Simulation summary

crystal; space group; case; method; remark; result
MoSeTe; -; sheet; HSE06; doubtful; ionisation energy 5.1 eV
silver aluminate; P63/mmc, No. 194; Hg atom occupying an Al lattice site (HgAl), doped with 25% mercury and biaxially strained by +1% in the (0001) plane; LDA; doubtful: the moment doesn't fit the electron count, so bands are partly filled on this k-mesh; "total spin magnetic moment of the cell 0.580 Bohr magnetons; maximum local spin moment 0.211 Bohr magnetons"
NiCo2Mo2(110) surface; I4/mmm, No. 139; 7.4 Å slab; PBEsol; -; "electronic density of states near the Fermi level (within about 0.2 eV) 1.375 states/eV per atom; spin polarisation near the Fermi level -32.52 %; maximum local spin moment 1.220 Bohr magnetons"
RuPd4AlI2; I4/mmm; neutral Ru vacancy, 32-atom cell; PBE; -; electronic density of states near the Fermi level (within about 0.4 eV) 0.777 states/eV per atom
CdInAlO4; R3m; Cl substituting for O (site 4 of 4), 1 in 16; PBEsol; -; "cell parameter a 3.326 Å; length of lattice vector c 27.97 Å; average nearest-neighbor distance at the doped site 2.415 Å; change in average atomic volume 3.950 %"
Ru2LaP2(101) surface; I4/mmm, No. 139; 3.8 Å slab; PBE; -; surface energy 1.5 J/m²
AlNbTiC(11-20) surface; P-3m1, No. 164; 4.6 Å slab; PBEsol; -; surface energy 2.8 J/m²
LiNa5F6; P-3m1, No. 164; -; vdW-DF-cx; -; "calculated largest eigenvalue gap in the neighborhood of the Fermi level 6.427 eV; calculated occupied-unoccupied gap 6.427 eV"